Calculated properties

r²SCAN+SOC run on Mg2Ag2Ga2Se5I (space group Cm), middle pair (remark: doubtful: it includes the strain energy of another functional's geometry) finished: energy of the pair relative to the two isolated defects = -0.377 eV
r2SCAN meta-GGA run on Ni5SbGe2S8 (space group P1, no. 1), close pair (remark: doubtful: the cells may differ in a second way, such as a distortion that only some of them made, so their differences needn't come from the stated change) finished: energy of the pair relative to the two isolated defects = -1.091 eV
DFT-LDA run on MoGe5N8 (space group Pm, no. 6), middle pair (remark: doubtful: it includes the strain energy of another functional's geometry) finished: energy of the pair relative to the two isolated defects = -0.494 eV
r²SCAN+D3(BJ)-ATM run on Ga2Al5GeSb8 (space group C2, no. 5), far pair (remark: doubtful) finished: energy of the pair relative to the two isolated defects = -0.059 eV